First-principles data

compound	symmetry	method	Ni–Ni nearest-neighbor distance [Å]	Zn–Zn nearest-neighbor distance [Å]	distance between the nearest scandium and nickel atoms [Å]
ScNi4Zn2	I4/mmm	r2SCAN	2.37	2.42	2.61